Calculations on HfTi2Mo (Immm) with DFT (r2SCAN) yield a ⟨ε2^inter⟩ (800–2500 nm) of 40.
With DFT (r2SCAN), we obtain for Y2PS (P4/mmm) an intraband plasma frequency of 5.00 eV, a √⟨v_F²⟩ of 8.54 ×10⁵ m/s, a bulk resistivity × electron mean free path of 17.2 ×10⁻¹⁶ Ω m², a min. plasma freq. of 4.92 eV, a plasma frequency along the direction where it is highest of 5.16 eV and a figure of merit ρλ along the optimal transport axis of 16.8 ×10⁻¹⁶ Ω m².
With r2SCAN+rVV10, we obtain for La2AgInSe5 (Pnma) an effective mass of electrons of 0.43 mₑ.
With r2SCAN+rVV10, we obtain for Sb-121 Mossbauer data on BaPdSnSb (Cmcm) a Sb IS vs. InSb of -0.67 mm/s, an eQV_zz(Sb) of 13.78 mm/s, a Vzz at the Sb nucleus of -31.4 ×10²¹ V/m² and an antimony electric field gradient (EFG) asymmetry parameter of 0.76.
Calculations on Ac2ReO5 (I4/m) with DFT (r2SCAN) yield an Ac 6d orbital occupancy per atom of 1.0, a band center ε_6d − E_VBM of occupied Ac states of -3.55 eV, an Ac 5f orbital occupancy per atom of 0.4, a band center ε_5f − E_VBM of occupied Ac states of -2.86 eV, a Re 5d orbital occupancy per atom of 4.6 and a band center ε_5d − E_VBM of occupied Re states of -4.26 eV.
With DFT (r2SCAN), we obtain for Sc8CoPd2 (C2/m) a Vzz at the Co nucleus of -3.21 ×10²¹ V/m², a cobalt electric field gradient (EFG) asymmetry parameter of 0.29, a Co quadrupolar coupling magnitude of 32.6 MHz, a Co NQR frequency ν_NQR (highest line) of 6.93 MHz, a Vzz at the Pd nucleus of -7.75 ×10²¹ V/m² and a palladium electric field gradient (EFG) asymmetry parameter of 0.47.
Calculations on Ti4Fe5Zn (P4/mmm) with DFT (r2SCAN) yield a mean Bader atomic volume of titanium of 10.2 Å³, a mean Bader atomic volume of iron of 16.1 Å³ and a mean Bader atomic volume of zinc of 13.2 Å³.
Calculations on LaPtAl11 (C2/m) with DFT (r2SCAN) yield a shortest Al–Al distance of 2.60 angstrom, a NN Pt–Al separation of 2.60 angstrom and a NN La–Al separation of 3.32 angstrom.
Calculations on Li3InRh2O6 (C2/m) with DFT (r2SCAN) yield a theoretical bandgap of 2.0 eV.
Calculations on Ca3Ag8Bi (R3m) with DFT (r2SCAN) yield an Ag 4d orbital occupancy per atom of 9.9, an occupied Ag 4d band centre relative to EF of -4.99 eV, a Bi 6s orbital occupancy per atom of 1.9, an occupied Bi 6s band centre relative to EF of -10.96 eV, a Bi 6p orbital occupancy per atom of 4.2 and an occupied Bi 6p band centre relative to EF of -2.59 eV.
With r2SCAN+rVV10 shifted to the HSE06 gap, we obtain for C15H6BrNO3 (P-1) a 589 nm refractive index along an indicatrix axis inclined at 45° to b of 1.55, a n(589 nm) at 43° from the a axis of 2.34 and a refractive index at 589 nm at 13° to the c axis of 2.46.
With DFT (r2SCAN), we obtain for CaPt3P (I4mm) an imaginary dielectric function ε2 (interband only) at 3 eV of 15 and an imaginary dielectric function ε2 (interband only) at 5 eV of 5.8.
With DFT (r2SCAN), we obtain for CaYCu2Ge2 (P-3m1) an intraband plasma frequency of 3.61 eV, a √⟨v_F²⟩ of 5.46 ×10⁵ m/s, a bulk resistivity × electron mean free path of 22.6 ×10⁻¹⁶ Ω m², a min. plasma freq. of 1.47 eV, a plasma frequency along the direction where it is highest of 4.29 eV and a figure of merit ρλ along the optimal transport axis of 16.3 ×10⁻¹⁶ Ω m².
With r2SCAN shifted to the HSE06 gap, we obtain for CsCeF5 (P21/c) a long-wavelength refractive index of 1.64, a clamped-ion dielectric permittivity ε(∞) of 2.70, a n(589 nm) of 1.67, a Δn(λ → ∞) of 0.070, a birefringence at a wavelength of 589 nm of 0.077 and an Abbe number Vd of 29.
With DFT (r2SCAN), we obtain for TlInGa2F8 (P-3m1) a NN Ga–F separation of 1.77 angstrom, a NN In–F separation of 2.71 angstrom and a NN Tl–F separation of 2.86 angstrom.
Calculations on PaPSe (I4/mmm) with DFT (r2SCAN) yield a Pa 6d projected DOS at the Fermi level (states/eV per Pa atom) of 0.27, a Pa 5f projected DOS at the Fermi level (states/eV per Pa atom) of 1.59, a P 3p projected DOS at the Fermi level (states/eV per P atom) of 0.12 and a Se 4p projected DOS at the Fermi level (states/eV per Se atom) of 0.034.